Calculated properties

DFT (r2SCAN) run on tetragonal Pt4Rh4Ru(1 0 0) surface (I4/mmm, No. 139), 16.3 Å film finished: specific surface energy = 2.36 J/m2
DFT (PBEsol) run on rhombohedral Al3In2P3Sb2(11-20) surface (R3m, No. 160), 8.3 Å film finished: specific surface energy = 0.52 J/m2
MACE-MPA-0+D3(BJ) (machine-learned potential) run on cubic Sr8N4O(0 0 1) surface (F-43m, No. 216), 10.8 Å film finished: specific surface energy = 0.50 J/m2
r2SCAN+SOC run on KTlCl2 (R3m), (11-20) surface, 6.5 Å film (remark: doubtful: it includes the strain energy of another functional's geometry) finished: specific surface energy = 0.20 J/m2
DFT (LDA) run on Pd6CuAl2 (Fmmm), (001) surface, 18.2 Å film (remark: doubtful: it includes the strain energy of another functional's geometry) finished: specific surface energy = 1.92 J/m2
MACE-MPA-0 (machine-learned potential) run on AgCuGa4 (P4/mmm), (101) surface, 3.4 Å film finished: specific surface energy = 0.54 J/m2
DFT (PBEsol) run on tetragonal Ag8Sb(1 0 0) surface (I4/mmm, No. 139), 13.0 Å film finished: specific surface energy = 1.08 J/m2
hybrid DFT (HSE06) run on CaMg3Zn (P21/m), (010) surface, 8.5 Å film (remark: doubtful: it includes the strain energy of another functional's geometry) finished: specific surface energy = 0.72 J/m2
rVV10 run on monoclinic GaNaAs(0 0 1) surface (C2/m, No. 12), 7.1 Å film (remark: doubtful: it includes the strain energy of another functional's geometry) finished: specific surface energy = 0.32 J/m2
hybrid DFT (HSE06) run on Hf6MoAl (I4/mmm), (100) surface, 11.3 Å film (remark: doubtful: it includes the strain energy of another functional's geometry) finished: specific surface energy = 1.85 J/m2
DFT (r2SCAN) run on orthorhombic RhMo2Ta3(0 1 0) surface (Cmmm, No. 65), 6.7 Å film finished: specific surface energy = 3.34 J/m2
hybrid DFT (HSE06) run on tetragonal Al3NiPtRu(1 1 0) surface (P4mm, No. 99), 8.6 Å film (remark: doubtful: it includes the strain energy of another functional's geometry) finished: specific surface energy = 1.77 J/m2
hybrid DFT (HSE06) run on SrCuInSe3 (P21/m), (010) surface, 10.1 Å film finished: specific surface energy = 0.41 J/m2
hybrid DFT (HSE06) run on Ta4Rh5In (P4/mmm), (101) surface, 8.5 Å film (remark: doubtful: it includes the strain energy of another functional's geometry) finished: specific surface energy = 2.57 J/m2
PET-OMat-S (machine-learned potential) run on orthorhombic AlHf2Si2(1 0 0) surface (Immm, No. 71), 9.6 Å film finished: specific surface energy = 1.66 J/m2
optB88-vdW run on orthorhombic CoFe4(0 1 0) surface (Fmmm, No. 69), 5.9 Å film (remark: doubtful: it includes the strain energy of another functional's geometry) finished: specific surface energy = 2.81 J/m2